## the aqueous oxidation of the Si-H bond of Si-H at a corner of a ten-atom cage cut from silicon and capped with H, as on a (111) face (a cluster model of silicon) by HO2⁻, 3 further explicit waters, etchant at 1 mol/L, multistep oxidation
LC-ωPBE-D3(BJ)/SMD//B3LYP-D4 results
remark: this method missed its lab check
Gibbs free energy of association of the separated reactants into the reactant complex at 25 °C: 15.6 kJ/mol
Gibbs energy of activation Δ‡G for TS1 measured from the isolated reactants (formation of the Si-O bond, 25 °C): 38.3 kJ/mol
free energy of the adduct intermediate relative to the isolated reactants at 25 °C: 32.2 kJ/mol
Gibbs free energy change from the free reactants to the second transition state (H–O bond forms as the Si–H and O–O bonds break) at 25 °C: 114.4 kJ/mol
Gibbs free energy change from the separated reactants to the product complex at 25 °C: -409.8 kJ/mol

## Si–O bond-breaking reaction between HF and the borosilicate glass model anion SiF3-OB(OH)3⁻ under aqueous conditions, explicit solvation by 3 further H2O, 1 mol dm⁻³ etchant, by an associative mechanism
ωB97M-V/C-PCM//B3LYP-D4 results
remark: this method missed its lab check
Gibbs free energy of association of the separated reactants into the reactant complex at 25 °C: -0.1 kJ/mol
Gibbs energy of activation Δ‡G for TS1 measured from the isolated reactants (formation of the Si-F bond, 25 °C): 10.0 kJ/mol
relative free energy ΔG of the adduct IM1 at 25 °C (separated reactants taken as zero): -22.4 kJ/mol
ΔG of TS2 vs. separated reactants (H transfer, 25 °C): -2.5 kJ/mol
relative free energy at 25 °C of the adduct formed as the second intermediate, with the sum of the isolated reactants set to zero: -9.8 kJ/mol
free energy of the Si–O bond-forming transition state TS3 relative to the isolated reactants at 25 °C: -3.3 kJ/mol

## the aqueous cleavage of the Ge-Sn bond of Ge(OH)3-SnH3 (a cluster model of GeSn) by water, 3 further explicit waters, in pure water, associative path
ωB97M-V/SMD//B3LYP-D4 results
remark: this method missed its lab check
Gibbs free energy of association of the separated reactants into the reactant complex at 25 °C: 16.6 kJ/mol
relative free energy ΔG of the adduct IM1 at 25 °C (separated reactants taken as zero): 94.9 kJ/mol
G_rel(TS2) at 25 °C (Ge–Sn bond rupture, isolated reactants = 0): 129.9 kJ/mol
free energy of intermediate 2, with the bond cleaved and a new group on the centre, relative to the isolated reactants at 25 °C: 126.0 kJ/mol
ΔG(TS3, H transfer) vs. separated reactants at 25 °C: 136.9 kJ/mol
Gibbs free energy change from the separated reactants to the product complex at 25 °C: 31.2 kJ/mol

## breaking of the Si-C bond in a cluster model of SiC or SiCO, Si(OH)2F-CH2SiH3, through acid hydrolysis with H3O⁺ in water, 3 extra explicit H2O, [etchant] = 1 M, direct route, no adduct
LC-ωPBE-D3(BJ)/SMD//B3LYP-D4 results
remark: this method missed its lab check; probably too high, as the hydronium must stay beside the bond
Gibbs free energy of association of the separated reactants into the reactant complex at 25 °C: 33.7 kJ/mol
free energy of activation for step 1 (hydrogen transfer) relative to the separate reactants at 25 °C: 172.5 kJ/mol
relative Gibbs energy of the intermediate (bond unbroken, 25 °C, separated reactants = 0): 168.5 kJ/mol
Gibbs free energy change from the separated reactants to the product complex at 25 °C: -27.2 kJ/mol

## the aqueous cleavage of the Ga-P bond of Ga(OH)2(H2O)-PH2 (a cluster model of GaP) by OH⁻, 6 further explicit waters, etchant at 1 mol/L, hydrolysis
LC-ωPBE-D3(BJ)/SMD//B3LYP-D4 results
remark: this method missed its lab check; includes the metal's uptake of water; the metal may hold too few waters
Gibbs free energy of association of the separated reactants into the reactant complex at 25 °C: -54.3 kJ/mol
Gibbs energy of the first transition state relative to the separated reactants (Ga-P breaks, 25 °C): 30.5 kJ/mol
Gibbs energy of the intermediate relative to the separated reactants (with the bond broken and no new group other than water on the metal, 25 °C): 20.5 kJ/mol
Gibbs free energy change from the separated reactants to the product complex at 25 °C: -62.6 kJ/mol

## the aqueous cleavage of the Si-C bond of Si(CH3)2(OH)-CH3 (a cluster model of a low-k organosilicate) by HF2⁻, 3 further explicit waters, etchant at 1 mol/L, direct path with no adduct
PBE0-D3(BJ)/SMD//B3LYP-D4 results
remark: this method missed its lab check
Gibbs free energy of association of the separated reactants into the reactant complex at 25 °C: 21.1 kJ/mol
Gibbs energy of the transition state relative to the separated reactants (Si-F forms, Si-C breaks and H transfer, 25 °C): 170.0 kJ/mol
Gibbs free energy change from the separated reactants to the product complex at 25 °C: -74.6 kJ/mol

## aqueous Si-Si bond oxidation reaction Si(SiH3)F2-SiH3 + H2SO5 (cluster model of silicon), 3 additional explicit water molecules, 1 M preassociated etchant, stepwise oxidation
r2SCAN-D4/SMD//B3LYP-D4 results
remark: this method missed its lab check; a structure keeps a stray imaginary mode
Gibbs free energy of association of the separated reactants into the reactant complex at 25 °C: 26.1 kJ/mol

## the aqueous oxidation of the Si-H bond of Si-H on the dimer of a nine-atom cage cut from Si(100) and capped with H (a cluster model of silicon) by H2O2, 3 further explicit waters, etchant at 1 mol/L, multistep oxidation
ωB97M-V/SMD//B3LYP-D4 results
remark: this method missed its lab check
Gibbs free energy of association of the separated reactants into the reactant complex at 25 °C: 24.5 kJ/mol
free energy of activation from the separated reactants to the first transition state at 25 °C (Si–O bond formation with 2 hydrogen transfers): 111.1 kJ/mol
free energy of the adduct intermediate relative to the isolated reactants at 25 °C: 105.7 kJ/mol
Gibbs free energy change from the free reactants to the second transition state (H–O bond forms as the Si–H and O–O bonds break) at 25 °C: 139.6 kJ/mol
Gibbs free energy change from the separated reactants to the product complex at 25 °C: -382.9 kJ/mol

## the aqueous cleavage of the Y-O bond of Y(OH)2(H2O)-OY(OH)2(H2O) (a cluster model of Y2O3) by OH⁻, 3 further explicit waters, etchant at 1 mol/L, hydrolysis
PBE0-D3(BJ)/SMD//B3LYP-D4 results
remark: this method missed its lab check; includes the metal's uptake of water; the metal may hold too few waters; forms with a further bridge, which can be much lower, were left out
Gibbs free energy of association of the separated reactants into the reactant complex at 25 °C: -55.5 kJ/mol
ΔGTS relative to the free reactants for Y–O bond scission at 25 °C: -29.1 kJ/mol
Gibbs free energy change from the separated reactants to the product complex at 25 °C: -35.0 kJ/mol

## Si-C hydrolysis step in acidic wet etching of low-k OSG (modeled by the Si(CH3)2(OH)-CH3 cluster) with aqueous H3O⁺, reactants plus 3 explicit H2O, etchant conc. 1 M, dissociative mechanism
LC-ωPBE-D3(BJ)/SMD//B3LYP-D4 results
remark: this method missed its lab check; probably too high, as the hydronium must stay beside the bond
Gibbs free energy of association of the separated reactants into the reactant complex at 25 °C: 29.5 kJ/mol
Gibbs energy of the first transition state relative to the separated reactants (Si-C breaks and 2 H transfers, 25 °C): 160.1 kJ/mol
Gibbs energy of the first intermediate relative to the separated reactants (with the bond broken and nothing in its place, 25 °C): 124.6 kJ/mol
second-intermediate free energy ΔG measured from the separate reactants at 25 °C (bond ruptured, nothing bound in its place): 124.5 kJ/mol
Gibbs free energy change from the separated reactants to the product complex at 25 °C: -62.9 kJ/mol

## the aqueous cleavage of the Si-Si bond of SiH3-SiH3 (a cluster model of silicon) by water (helped by F⁻), 3 further explicit waters, etchant at 1 mol/L, direct path with no adduct
DLPNO-CCSD(T)/CBS//B3LYP-D4 plus ωB97M-V/SMD solvation results
remark: this method missed its lab check
Gibbs free energy of association of the separated reactants into the reactant complex at 25 °C: 31.3 kJ/mol
Gibbs energy with respect to the infinitely separated reactants of the intermediate with the bond cleaved and a new group attached to the centre at 25 °C: 95.7 kJ/mol
free energy of the second transition state (3 hydrogen transfers) with respect to the isolated reactants at 25 °C: 103.0 kJ/mol
Gibbs free energy change from the separated reactants to the product complex at 25 °C: -48.5 kJ/mol

## Si nitride Si-N bond cleavage by OH⁻ (Si(NHSiH3)F2-NHSiH3 cluster, aqueous phase), explicit solvation by 3 further H2O, 1 mol dm⁻³ etchant, by an associative mechanism
r2SCAN-D4/SMD//B3LYP-D4 results
remark: this method missed its lab check
Gibbs free energy of association of the separated reactants into the reactant complex at 25 °C: 24.6 kJ/mol
Gibbs energy of activation for TS1 measured from the separated reactants (Si-O formation and H transfer, 25 °C): 36.5 kJ/mol
relative free energy ΔG of the adduct IM1 at 25 °C (separated reactants taken as zero): -49.4 kJ/mol
ΔG of TS2 vs. separated reactants (H transfer, 25 °C): -6.0 kJ/mol
relative free energy at 25 °C of the adduct formed as the second intermediate, with the sum of the isolated reactants set to zero: -6.9 kJ/mol
Gibbs free energy change from the separated reactants to the product complex at 25 °C: -72.6 kJ/mol

## Si–Cl bond cleavage in SiCl2(OH)-Cl by F⁻ in aqueous solution, explicit solvation by 3 further H2O, 1 mol dm⁻³ etchant, by an associative mechanism
ωB97M-V/SMD//B3LYP-D4 results
remark: this method missed its lab check
Gibbs free energy of association of the separated reactants into the reactant complex at 25 °C: 7.1 kJ/mol
Gibbs energy of activation Δ‡G for TS1 measured from the isolated reactants (formation of the Si-F bond, 25 °C): 34.2 kJ/mol
free energy of the adduct intermediate relative to the isolated reactants at 25 °C: -34.6 kJ/mol
G_rel(TS2) at 25 °C (Si–Cl bond rupture, isolated reactants = 0): -32.1 kJ/mol
Gibbs free energy change from the separated reactants to the product complex at 25 °C: -61.6 kJ/mol

## OH⁻-induced splitting of Al(OH)F(H2O)-OAl(OH)2(H2O) (Al2O3 model cluster) at its Al–O bond under aqueous conditions, 1 M etchant, +3 explicit H2O, hydrolytic cleavage
ωB97M-V/C-PCM//B3LYP-D4 results
remark: this method missed its lab check; includes the metal's uptake of water; the metal may hold too few waters; forms with a further bridge, which can be much lower, were left out
Gibbs free energy of association of the separated reactants into the reactant complex at 25 °C: -88.8 kJ/mol
ΔGTS relative to the free reactants for Al–O bond scission at 25 °C: -59.7 kJ/mol
Gibbs free energy change from the separated reactants to the product complex at 25 °C: -74.0 kJ/mol

## aqueous cleavage of the Ti-N bond of Ti(OOH)(OH)2-NHTi(OH)3 (a cluster model of titanium nitride in peroxide) by H2O2 (keeping its O-O bond), 3 added explicit waters, c(etchant) = 1 mol/L, via initial addition of the new group to the metal
LC-ωPBE-D3(BJ)/SMD//B3LYP-D4 results
remark: this method missed its lab check; includes the metal's uptake of water; the metal may hold too few waters; forms with a further bridge, which can be much lower, were left out
Gibbs free energy of association of the separated reactants into the reactant complex at 25 °C: 11.3 kJ/mol
Gibbs energy of activation Δ‡G for TS1 measured from the isolated reactants (formation of the Ti-O bond, 25 °C): 23.6 kJ/mol
free energy at 25 °C of the intermediate with the bond unbroken and a new non-aqua ligand on the metal centre, relative to the isolated reactants: 8.1 kJ/mol
G_rel(TS2) at 25 °C (Ti–N bond rupture, isolated reactants = 0): 60.1 kJ/mol
Gibbs free energy change from the separated reactants to the product complex at 25 °C: -58.9 kJ/mol

## the aqueous cleavage of the Si-O bond of Si(OSi(OH)3)2(OH)-OSi(OH)3 (a cluster model of SiO2) by water, 3 further explicit waters, in pure water, associative path
PBE0-D3(BJ)/SMD//B3LYP-D4 results
remark: this method missed its lab check
Gibbs free energy of association of the separated reactants into the reactant complex at 25 °C: -8.1 kJ/mol
free energy of the adduct intermediate relative to the isolated reactants at 25 °C: 71.4 kJ/mol
ΔG(TS2, Si–O cleavage + H transfer) vs. separated reactants at 25 °C: 80.4 kJ/mol
Gibbs free energy change from the separated reactants to the product complex at 25 °C: 16.8 kJ/mol